DFT results

DFT (r2SCAN) predicts that an In atom (neighbours O at 2.08, 2.10, 2.14, 2.20, 2.46 and 2.61 Å; nearest metal Ga at 3.03 Å; 4.34 Å from the defect) at an O vacancy (charge +1; the missing O was bonded to 2 In and 1 Zn; nearest metals Zn at 1.9 Å, In at 2.3 Å, In at 2.5 Å, Ga at 3.1 Å and Ga at 3.8 Å) in amorphous InGaZnO4 of low density (5.24 g/cm³) (remark: a learned potential made the glass; this form is never the stable one in HSE06) has a net s spin on the atom (in its PAW sphere) of 0.005 electrons, a net p spin on the atom (in its PAW sphere) of 0.003 electrons and a net d spin on the atom (in its PAW sphere) of 0.001 electrons.